## hydroxylated (101) face of α-cristobalite SiO2 with 4.9 OH nm⁻² present as single silanols, band of the Zn-O stretch of OH bonded to Zn (mixed with the Zn-O stretch of O bonded to Si and Zn; one mode per cell) at the reacting site before the step Zn-O-H* + HfCl4 → Zn-O-HfCl3* + HCl (earlier: ZnMe2 binds at O-H and loses Me as CH4, then H2O replaces the grafted group's Me with OH, releasing CH4), 1.6 nm² cell
rev-vdW-DF2 results
remark: not checked against measurements; less sure, as it couples to atoms that were held
per-cell infrared absorption intensity for light polarized normal to the surface: 1.4 km/mol